Calculated properties

According to r2SCAN, Cu3TeS3Cl (R3m, no. 160) has a formation energy from the elements of -0.3 eV atom⁻¹.
According to r2SCAN+rVV10, TaLa6O12 (R-3, no. 148) has a maximum atomic magnetic moment μ_max of 0.15 μB, a saturation magnetization of 0.04 T, an unsigned degree of spin polarisation at E_F of 100 % and an energy of the lowest non-ferromagnetic order relative to the ferromagnetic state of 11 meV per magnetic atom.
At the r2SCAN level, the (210) surface of B2 RuGa (Pm-3m) shows a surface energy per unit area of 2.2 J m-2.
At the r2SCAN, against HSE06's band edges level, Ag at an interstitial site (Ag_{i}) in La2O4 (C2/m, no. 12) shows a donor transition level below the conduction band minimum of 3.28 eV.
According to r2SCAN+rVV10, Mo2VO6 (P42/mnm, no. 136) has a shear modulus of 123 GPa and a Young's modulus of elasticity of 320 GPa.
At the PBEsol level, In3Se4 (R-3m) shows a formation energy from the elements of -0.5 eV atom⁻¹.
According to r2SCAN, the (11-21) surface of Ti6O (P-31m) has an E_vac − E_F of 4.0 eV.
According to HSE06, Cs2PtI6O18 (R-3, no. 148) has a computed direct gap E_g^dir of 4.04 eV.